At the PET-OMAD-S (machine-learned potential) level, Zn$_{2}$Ca$_{2}$SeS$_{3}$ (C2) shows a wavenumber of the lowest-lying optical phonon at the Brillouin zone centre (negative if imaginary) of 73.40 cm-1.
At the PBEsol level, Y$_{4}$As$_{3}$Sb (Cmmm) shows a formation energy from the elements of -1.47 eV per atom.